| formula | space group | case | functional | remark | defect formation energy of dissolved Ni, Zr-rich chemical potentials, bulk Ni reference [eV] | defect formation energy of dissolved Ni, B-rich chemical potentials, bulk Ni reference [eV] |
|---|---|---|---|---|---|---|
| ZrB$_{2}$ | P6/mmm, hexagonal | Ni replacing B, chemical potentials bounded by the elemental phases or spontaneous vacancy formation, competing compounds not considered | r2SCAN | not checked against measurements; may not be converged with the cell's size | 0.33 | 1.93 |